| crystal | symmetry | case | theory | maximum displacement of a host atom from its unrelaxed position [angstrom] |
|---|---|---|---|---|
| rock-salt YN | Fm-3m | point defect Li_i^{0}, 32-atom host supercell | PBE | 0.200 |
| SnPbGe2Se4 | Pm | point defect Cu_i^{0}, 32-atom host supercell | rVV10 | 0.605 |
| Cs3Rb3Cl3IBr2 | Cmm2 | point defect Rb_i^{0}, 36-atom host supercell | PBEsol | 1.408 |
| TaCuAl10 | P-1 | point defect C_i^{0}, 36-atom host supercell | PBEsol | 0.171 |